1. (001)-oriented Mg2RhSr surface in Cmcm, no. 63, 4.0 Å film: r²SCAN+SOC WF 3.37 eV
2. LaB2C6 in P6/mmm: optPBE-vdW (remark: doubtful: the cell and its end members may not have kept one structure) mixing enthalpy with respect to P6/mmm LaC8 and P6/mmm LaB8 -307.3 meV atom⁻¹
3. Ni4Al in I4/m: rVV10 electronic DOS in a window of about ±0.2 eV centered on the Fermi energy 1.364 states/eV per atom
4. MgPb4S2Se3 in R3m, (11-20) surface, 8.3 Å film: DFT-r2SCAN (remark: doubtful: the cells may differ in a second way, such as a distortion that only some of them made, so their differences needn't come from the stated change) EA 3.12 eV
5. linzhiite (iron disilicide), vanadium-for-silicon substitution, 1 in 16: DFT-PBEsol electronic DOS in a window of about ±0.4 eV centered on the Fermi energy 0.529 states/eV per atom
6. Sr3Al2Ge4 in C2/m, (110) surface, 3.9 Å film: DFT-HSE06 EA 2.46 eV
7. (010)-oriented CuPd4Sn surface in C2/m, no. 12, 17.2 Å film: DFT-HSE06 WF 4.38 eV
8. CuNiTe, (001)-oriented film, about 12 Å thick (on the ordered crystal's own axes): MS-PBEl WF 4.10 eV
9. ScHfGa6 in P4/mmm, neutral Sc-on-Ga antisite (next to 8 Ga and 4 Hf), 32-atom cell, from the pure elements: DFT-PBEsol (remark: doubtful) formation enthalpy -0.17 eV
10. (100)-oriented Nb5Ta8 surface in P-1, no. 2, 5.2 Å film: DFT-HSE06 theoretical VBM–CBM gap 0.00 eV
11. Au3Bi2Sn2 in C2/m, no. 12: DFT-HSE06 E_form -0.06 eV atom⁻¹
12. Al4Ba7Ge9 in Fmm2, no. 42: HSE12s electronic DOS in a window of about ±0.4 eV centered on the Fermi energy 0.279 states/eV per atom
13. Se4Ta in C2/c, no. 15, neutral selenium-on-tantalum antisite, 30-atom cell: DFT-r2SCAN electronic DOS in a window of about ±0.4 eV centered on the Fermi energy 0.252 states/eV per atom
14. (100)-oriented Br5PRb2 surface in I4mm, no. 107, 7.7 Å film: mBEEF EA 3.13 eV
15. CNNb2 in Imm2, no. 44: DFT (LDA) (remark: doubtful: it includes the strain energy of another functional's geometry) mixing enthalpy with respect to P-6m2 NbN and P-6m2 NbC -38.97 meV atom⁻¹
16. (100)-oriented Au8In surface in C2/m, no. 12, 8.6 Å film: DFT-PBEsol average nearest-neighbour interatomic distance 2.784 Å, slab thickness between the outermost nuclei 6.963 Å, minimum atomic pair distance r_min 2.765 Å
17. La2BiO5 in C2, S substituting for O (site 2 of 5), 1 in 20: DFT-HSE06 cell length a 5.748 Å, b-axis lattice constant 17.13 Å, lattice parameter c 5.672 Å, average distance from the impurity site to the 4 nearest atoms 2.703 Å, volume change per atom 3.456 %
18. RhTaZn2 in P4mm, no. 99: DFT-PBEsol electronic DOS in a window of about ±0.4 eV centered on the Fermi energy 0.468 states/eV per atom
19. AlLiO6Si2 in C222, no. 21, fluorine-for-oxygen substitution (3-fold site), 1 in 18: DFT-HSE06 theoretical maximum bandgap in the neighbourhood of the Fermi energy 6.260 eV, theoretical occupied-unoccupied gap 0.000 eV
20. CaGaPt2Sn in P4/nmm, no. 129: DFT-r2SCAN electronic DOS in a window of about ±0.2 eV centered on the Fermi energy 0.531 states/eV per atom
21. CdZnS2 in Pmc21, (010) surface, 20.6 Å film: DFT-r2SCAN ionization potential (IP) 6.09 eV
22. BrCl3Sb in P1, no. 1, tellurium-for-bromine substitution (site 1 of 2), 1 in 6: r²SCAN+D3(BJ) total magnetization of the cell 1 μ_B, largest local magnetic moment (spin contribution) 0.378 μ_B
23. (110)-oriented Al2Ca3Ge4 surface in C2/m, no. 12, 3.8 Å film: DFT-PBEsol EA 3.36 eV
24. Mo8NbSi6V in C2, no. 5, neutral silicon vacancy (next to 8 Mo and 2 Si), 32-atom cell, from the pure elements: DFT-PBEsol formation enthalpy 2.58 eV